Compound; Symmetry; Case; Theory; Remark; Result
ZrSiO4; I41/amd; N on O's site next to Y on Zr's site, in its lowest form at each charge; DD-r2SCAN; "the pair may not be bound; the supercell may bias an open shell's anisotropy; not checked against measurements"; "∂E^f/∂ε_biax, (001) plane, tensile ε > 0, q = -1, EF = VBM -209 meV/%; strain derivative of the defect formation energy for uniaxial stress along [100] (tensile strain positive), charge state -1, EF at the VBM, minimum over defect orientations -124 meV/%; maximum strain derivative of the defect formation energy over orientations, uniaxial tension along [100], charge state -1, Fermi level at the VBM -75 meV/%"
monoclinic ZrO2; P21/c; Ba substitutional on Zr, net spin 1 μB at charge -1 and 0 μB at charge -2; DD-r2SCAN; "one charge is never the lowest (negative U); such values missed their lab check"; "vertical photoluminescence energy for electron capture at charge -1 2.47 eV; vertical optical transition energy for electron ionization at q = -2 5.44 eV"
indium gallium oxide (amorphous, 3 In per 1 Ga); -; O atom (bonded to 4 In at 2.08 to 2.48 Å), defect-free, quenched sample 5; r2SCAN meta-GGA; "such values missed their lab check; a learned potential made the glass"; "¹⁷O quadrupole coupling constant (C_Q) 3.20 MHz; EFG tensor asymmetry 0.81"
hydrolysis of the Si–N bond in the silicon nitride cluster model SiF3-NHSiH3 by water in aqueous solution; -; 6 further explicit waters, in pure water, associative path; LC-ωPBE-D3(BJ)/SMD//B3LYP-D4; this method missed its lab check; "ΔG(separated reactants → reactant complex) at 25 °C 26.8 kJ/mol; relative free energy ΔG of the adduct IM1 at 25 °C (separated reactants taken as zero) -2.1 kJ/mol; ΔG of TS2 vs. separated reactants (H transfer, 25 °C) 0.8 kJ/mol; relative Gibbs energy of the adduct INT2 (25 °C, separated reactants as zero) -19.9 kJ/mol; Gibbs free energy change from the separated reactants to the product complex at 25 °C -45.7 kJ/mol"
H-passivated Si0.5Ge0.5(100)-2×1 (1 H/dimer atom) at an added O coverage of 19.6 atoms nm⁻²; -; removal of one surface atom as GeH2(g), 1.23 nm² cell; HSE06//r2SCAN+rVV10; "not checked against measurements; a rebuilt layer, which a real surface needn't reach; an upper bound; one random arrangement of the alloy"; energy cost of removal at the easiest site found, with any ligands abstracted from the surface 2.75 eV
(OH + H)/Ge(100)-(2×1) (one pair per dimer, all OH on one side of the row); -; "B atom (in BCl2; bonded to 2 Cl, and to O of the surface) of reacted BCl3 (split into BCl2HO (with OH from the slab, with no bond to the surface) and Cl (on Ge)), coverage 0.78 per nm²"; r2SCAN on r2SCAN+rVV10 geometries; "other products may be lower; less sure, as electrons probably drifted into a level that the hole pulls down"; "Bader charge on B in the core-hole state, including the charge of the hole 1.19 e; adsorbate Bader electron gain in the core-hole state (overstates charge transfer) 0.52"
α-cristobalite SiO2(101) with 4.9 single silanols per nm²; -; "C atom (bonded to 3 H and Ga; one of 2 alike) of intact adsorbed GaMe2(OiPr), coverage 0.61 per nm²"; r2SCAN ΔSCF on r2SCAN+rVV10 geometries; not checked against measurements; "core-level C 1s binding-energy shift (relative to C bonded to 3 H and Ga in gaseous GaMe2(OiPr), a mean over 2 such atoms) -0.63 eV; initial-state part of the C 1s shift (relative to C bonded to 3 H and Ga in gaseous GaMe2(OiPr), a mean over 2 such atoms) 0.11 eV; final-state (screening) part of the C 1s shift (relative to C bonded to 3 H and Ga in gaseous GaMe2(OiPr), a mean over 2 such atoms) -0.74 eV"
CuCl2 (bulk); C2/m; etch reaction CuCl2(s) + 2 PF3(g) → CuCl2(PF3)2(g); HSE06-D3(BJ)//r2SCAN+rVV10; only r2SCAN+rVV10 has a lab check's verdict; ΔE_overall per atom removed 0.97 eV
SiF2I2 adsorbed on the Co/Si-terminated CoSi2(110) surface; -; -; detailed balance with unit sticking on optB88-vdW//rev-vdW-DF2; the same calculation in rev-vdW-DF2 missed its lab check on binding energies; "log10 of the desorption rate constant in s⁻¹ at 200 °C 8.1; log10 of the desorption rate constant in s⁻¹ at 300 °C 9.6; log10 of the desorption rate constant in s⁻¹ at 400 °C 10.6"
bare Ru(0001); -; "surface Ru atom (bonded to 9 Ru, and to O and Ru of the adsorbate; level with the adsorbate-free surface's top heavy atom) beside intact adsorbed Ru(acac)3, coverage 0.63 per nm²"; r2SCAN ΔSCF on r2SCAN+rVV10 geometries; "its lab check passed, but had no case like this; partly dissociated, with a bond stretched by over 18%"; "EB(Ru 3d5/2) (EF = 0, calibrated to one experimental line) 279.91 eV; Ru 3d5/2 binding energy shift relative to the substrate peak -0.09 eV; initial-state contribution to the substrate-referenced ruthenium 3d5/2 binding-energy shift -0.02 eV; core-hole screening contribution to the Ru 3d5/2 BE shift relative to the substrate signal -0.07 eV"
inward diffusion of O at the Pd(111) surface; -; the most weakly bound atom of an adsorbed layer of 5.0 O atoms/nm² (3 per cell), with the others left on the surface, from its most stable site on the surface to that up to 2.15 Å deep; BEEF-vdW on rescaled rev-vdW-DF2 geometries; not checked against measurements; overall activation barrier Ea (not ZPE-corrected) 0.93 eV
layer of O atoms adsorbed on the (100) surface of NiAl terminated by Al; -; 10.6 O atoms/nm²; RPBE on rescaled rev-vdW-DF2 geometries; "the same calculation in rev-vdW-DF2 missed its lab check on pure metals; the clean slab may be magnetic; the layer reconstructs the surface, and other reconstructions may be lower; metastable, as a structure with a displaced host atom lies lower"; layer adsorption energy per O atom, referenced to H2O(g) minus H2(g), exothermic negative -1.57 eV
F on O's site in amorphous InGaZnO4; -; at an O site originally bonded to Ga at 1.86 Å, Zn at 1.97 Å, In at 2.21 Å, Fermi level at the conduction band minimum, against ½F2 and ½O2; DD-PBE0; "a learned potential made the glass; not checked against measurements; one site in one model; includes a lasting rearrangement of the glass"; ΔEf (charge +1) -0.36 eV
gallium zinc oxide (amorphous, 1 Ga per 2 Zn); -; "O atom (bonded to 1 Ga and 3 Zn; 2.75 Å from the defect) at an O vacancy holding two H (charge 0; as two H on metals; the missing O was bonded to 2 Ga and 1 Zn; nearest metals Zn at 1.7 Å, Ga at 2.3 Å, Ga at 2.3 Å, Zn at 3.4 Å and Ga at 3.4 Å)"; LAK on r2SCAN geometries; "such values missed their lab check; a learned potential made the glass"; ¹⁷O quadrupole coupling constant (C_Q) 2.99 MHz
reaction SiH3CH3* → SiH2CH3* + H* on Si-terminated C54-TiSi2(111) precovered with 3.9 (Cp) per nm²; -; 1.82 nm² cell; rev-vdW-DF2; the layer has a lower arrangement that the search missed; "length of the breaking Si-H bond in the transition state 2.44 Å; ν‡ (magnitude of the imaginary frequency, fixed slab) 50 cm-1; net QTAIM charge on the adsorbate in the transition state -0.48 e; ZPE correction to Ea,fwd -0.03 eV"
amorphous phase of In-Ga-Zn-O with 2:1:1 cation stoichiometry; -; "O atom (neighbours In at 2.05 Å (which has 5 O), In at 2.09 Å (6 O), In at 2.19 Å (6 O); 2.94 Å from the defect) at an O vacancy (charge 0; the missing O was bonded to 1 In, 2 Ga and 1 Zn; nearest metals Ga at 1.6 Å, Ga at 1.6 Å, In at 2.2 Å, Zn at 2.4 Å and In at 3.7 Å)"; r2SCAN with half a core hole; "such values missed their lab check; a learned potential made the glass"; "O K-edge XANES onset shift (same atom, with defect minus without) -0.62 eV; O K-edge absorption centroid shift relative to the same atom without the defect -0.04 eV"
hydroxylated monoclinic HfO2(-111), with 2.3 terminal OH, 2.3 bridging OH and 2.3 H2O per nm²; -; "C atom (in C8H25N4Sn; bonded to 3 H and N; C-N 1.45 Å; one of 6 alike) of reacted Sn(NMe2)4 (turned into C8H25N4Sn (with H from the slab, on Hf and O)), coverage 0.76 per nm²"; r2SCAN+rVV10; other products may be lower; "shortest C–H bond length 1.09 Å; longest C–H bond length 1.10 Å; Δz above the uppermost heavy atom of the adsorbate-free surface 2.2 Å"
Li-doped CdTe (F-43m, 4.5×10²⁰ cm⁻³, 3.12% of Cd sites substituted); -; periodic array of neutral dopants, at the undoped r2SCAN+rVV10 lattice, no spin-orbit coupling; r2SCAN meta-GGA; not checked against measurements; distance of EF below the VB edge (undoped host, equal number of holes, jellium countercharge) 0.126 eV
α-Al2O3; R-3c; Be on Al's site, charge +2, spin 3/2, about C3 symmetry, nucleus: Al with 6 O at 1.83 to 2.00 Å, 2.0 Å from the atom with the most spin; PBEsol on HSE06 geometries; -; "²⁷Al CQ 5.66 MHz; N↑ − N↓ in the atom's Voronoi cell -0.012 electrons"
gallium zinc oxide (amorphous, 5 Ga per 1 Zn); -; "Ga atom (bonded to 5 O; to 4 O without the defect; 2.91 Å from the defect) at interstitial H (charge +1; as a hydroxyl; nearest metals Ga at 2.3 Å, Ga at 2.8 Å, Ga at 2.9 Å, Zn at 2.9 Å and Ga at 3.1 Å)"; HSE06 on r2SCAN geometries; "such values missed their lab check; a learned potential made the glass"; ⁷¹Ga C_Q 21.4 MHz
amorphous Ga2O3 (a-Ga2O3); -; O atom (bonded to 3 Ga at 1.79 to 2.19 Å), defect-free, quenched sample 7; r2SCAN meta-GGA; "such values missed their lab check; a learned potential made the glass; the sign means little, as η is near 1"; "¹⁷O quadrupole coupling constant (C_Q) 4.30 MHz; EFG tensor asymmetry 0.94"
gaseous RuBr2; -; name: ruthenium dibromide; binary-encounter-Bethe (BEB) theory on G0W0 levels//ωB97X-D3(BJ); not checked against measurements; "electron collisional ionisation rate coefficient in a Maxwellian plasma with kT_e = 2 eV 5.2e-16 m³/s; electron collisional ionisation rate coefficient in a Maxwellian plasma with kT_e = 3 eV 4.2e-15 m³/s; electron collisional ionisation rate coefficient in a Maxwellian plasma with kT_e = 5 eV 2.5e-14 m³/s; electron collisional ionisation rate coefficient in a Maxwellian plasma with kT_e = 10 eV 1.2e-13 m³/s"
Si vacancy with added H near the interface of nitrided SiO2 on 4H-SiC(11-20); -; 2.2 Å into the 4H-SiC from interface 1; HSE06 hybrid DFT; "one site in one model; this method missed its lab check"; A_iso(C-13) at the site of maximum spin density, q = -1 58.9 MHz
shorted MIM capacitor with a wurtzite Al0.67Sc0.33N(0001) dielectric and Mo(110) electrodes; -; 8 cation planes thick, ordered alloy with zigzag chains of the rarer cation, bcc Mo strained to fit the film, abrupt single-domain model, with Sc in place of all the outermost cations at its top interface, polarized toward the top interface, planes counted from the interface that the polarization points away from; r2SCAN+rVV10; not checked against measurements; "out-of-plane polar off-centering of cations relative to anions in cation plane 1 0.56 Å; out-of-plane polar off-centering of cations relative to anions in cation plane 2 0.53 Å; out-of-plane polar off-centering of cations relative to anions in cation plane 3 0.54 Å; out-of-plane polar off-centering of cations relative to anions in cation plane 4 0.55 Å; out-of-plane polar off-centering of cations relative to anions in cation plane 5 0.54 Å; out-of-plane polar off-centering of cations relative to anions in cation plane 6 0.53 Å"
an In vacancy near the interface of Al2O3 on As-terminated In0.5Ga0.5As(001); -; 8.4 Å into the In0.5Ga0.5As from interface 2, the lower As-terminated (001) face of In0.5Ga0.5As against Al2O3, at a site bonded to 4 As; r2SCAN meta-GGA; "one site in one model; the defect moves or rebonds away from this site; a broken-symmetry spin state; the same calculation in HSE06 missed its lab check"; effective correlation energy U for defect charge q = -1 0.31 eV
reaction Ru(Me-amd)2(CO)2* → Ru(Me-amd)(CO)2* + Me-amd* on Al-terminated RuAl(100) precovered with 22.3 Ru per nm²; -; 1.61 nm² cell, Me-amd: N,N'-dimethylacetamidinate; r2SCAN+rVV10//rev-vdW-DF2; "the same calculation in rev-vdW-DF2 missed its lab check on clean surfaces' barriers; the surface itself rearranges; may include the slab's own magnetism; the layer rearranges into a higher form than its reference, and a lower one may exist; the search may have missed a lower arrangement of the layer; no saddle, as the path falls straight to the products"; E_max of the proposed path vs. gas-phase reactant -6.74 eV
Bi3SbTe6; R-3m; W interstitial, an ordered alloy, in the growth that favours it most, with chemical potentials relative to the elements of 0 eV for W; r2SCAN+rVV10 with HSE06 band edges; "a lower state may be missing; not checked against measurements"; "defect formation energy ΔHD,q (q = 0, EF = EV) 3.38 eV; defect formation energy ΔHD,q (q = -4, EF = EV) 6.50 eV; energy of defect formation with the Fermi level at the gap centre 2.90 eV"
amorphous phase of In-Ga-Zn-O with 2:1:2 cation stoichiometry; -; "O atom (bonded to 1 In, 1 Ga and 1 Zn; 2.87 Å from the defect) at interstitial H (charge -1; as a hydroxyl; nearest metals Ga at 2.3 Å, Zn at 2.4 Å, In at 2.9 Å, Zn at 3.1 Å and In at 3.3 Å)"; r2SCAN meta-GGA; "such values missed their lab check; a learned potential made the glass; the structure isn't a minimum in HSE06; metals trap two of the electrons, and in HSE06 such forms are almost never as stable as charge +1; includes a lasting rearrangement of the glass"; "¹⁷O quadrupole coupling constant (C_Q) 4.84 MHz; EFG tensor asymmetry 0.41"
H3O⁺-mediated Ga–O bond hydrolysis in GaF2(H2O)–OGa(OH)2(H2O) (Ga2O3 cluster model) in aqueous solution; -; 3 further explicit waters, etchant at 1 mol/L, hydrolysis; PBE0-D3(BJ)/SMD//B3LYP-D4; "this method missed its lab check; the change with temperature is unreliable; the metal has fewer neighbors than in many solids, so may react far more easily than its film; the metal may hold too few waters; ωB97M-V's barriers on metals are below measured ones; forms with a further bridge, which can be much lower, were left out"; per-bond log10 TST rate (rate in s⁻¹) for 1 M etchant at T = 80 °C 6.3
the gas-phase ligand exchange NbH2Cl3 + BH3 → NbH3Cl2 + BH2Cl; -; -; r2SCAN-D4//ωB97X-D3(BJ); not checked against measurements; enthalpy of reaction at 298 K 36.4 kJ/mol
V2N; P-31m; O trapped at a vacancy of V; PBEsol on rescaled r2SCAN geometries; not checked against measurements; "log10 of the vacancy concentration per host atom required to trap 50% of the O at 100 °C -14.4; log10 of the vacancy concentration per host atom required to trap 50% of the O at 400 °C -8.1; log10 of the vacancy concentration per host atom required to trap 50% of the O at 800 °C -5.2"
GaAs; -; defect pair of a Si substitutional on As and a Cu substitutional on Ga, in its lowest form at each charge; HSE06 hybrid DFT; -; "trace of the relaxation volume tensor for q = -1, EF at the VBM -6.6 Å^3; defect relaxation volume in charge state -1 at EF = E_CBM -25.3 Å^3; ∂E^f/∂ε_biax, (001) plane, tensile ε > 0, q = -1, EF = VBM 34 meV/%; strain derivative of the defect formation energy for uniaxial stress along [110] (tensile strain positive), charge state -1, EF at the VBM, minimum over defect orientations -28 meV/%; maximum strain derivative of the defect formation energy over orientations, uniaxial tension along [110], charge state -1, Fermi level at the VBM 61 meV/%"